formula & symmetry & theory & result \\
\hline
URuSi & Pnma & DFT-r2SCAN & largest local spin moment inside an integration sphere 2.03 Bohr magnetons; energy difference E_non-AM − EAM between the most stable non-altermagnetic and altermagnetic orders -8.0 meV per magnetic atom \\
CrAsF & C2/m & r2SCAN+rVV10 & largest local spin moment inside an integration sphere 2.91 Bohr magnetons; energy difference E_non-AM − EAM between the most stable non-altermagnetic and altermagnetic orders -72 meV per magnetic atom \\
Y2Cr2C3 & C2/m & DFT-r2SCAN & largest local spin moment inside an integration sphere 1.60 Bohr magnetons \\
LaMnN2 (lanthanum manganese nitride) & C2 & DFT-r2SCAN & largest local spin moment inside an integration sphere 3.07 Bohr magnetons \\